Computed values

Q: What does optB86b-vdW give for BaCa₃ZnAg (Imm2, No. 44) (remark: doubtful: it includes the strain energy of another functional's geometry)?
A: The formation energy from the elements is -0.18 eV per atom.

Task: estimate the HSE06 hybrid DFT result for Ca₂Pt₃Cu (R-3m, No. 166) (remark: without LO-TO splitting).
Answer: highest phonon wavenumber at q = 0 (without LO–TO splitting) 239 1/cm

Q: What does HSE06 hybrid DFT give for ScInN₂ (Pmmn, No. 59)?
A: The calculated band gap Eg is 2.95 eV.

Task: estimate the HSE03 result for TaGeP (P4/nmm).
Answer: density of states within about 0.2 eV of the Fermi energy 0.155 states/eV per atom, Hill-averaged shear modulus GH 119.6 GPa, modulus of elasticity (Hill average) 292.7 GPa, elastic stiffness c11 318.9 GPa, elastic stiffness c12 104.5 GPa and elastic stiffness c13 78.83 GPa

Q: What does optB88-vdW give for ZnF2 (R-3m)?
A: The formation energy from the elements is -2.46 eV per atom.
In the lab, ZnF2 (P42/mnm) shows a formation enthalpy of -764.4 kJ/mol (298 K, fluorine bomb calorimetry).

Q: What does PET-OMAD-S+D3(BJ) (machine-learned potential) give for Ba₃As₂Sb (P-62m, No. 189)?
A: The elastic stiffness c44 is 20.96 GPa, the Poisson's ratio (Voigt–Reuss–Hill average) is 0.314, the longitudinal acoustic velocity (polycrystalline average) is 3.242 km/s, the vt (polycrystal) is 1.689 km/s and the elastic-constant Debye temperature TD is 171.4 K.

Q: What does MACE-MPA-0 (machine-learned potential) give for Al₅N₂Sb₂P (Cm, No. 8) (remark: doubtful: it relaxed to a cell whose proportions differ from the given one's by over 8%)?
A: The compression modulus is 93 GPa.

Q: What does optB88-vdW give for cadmium nitride (Cd₃N₂) (P-3m1, No. 164)?
A: The volume per atom is 15.6 A^3/atom.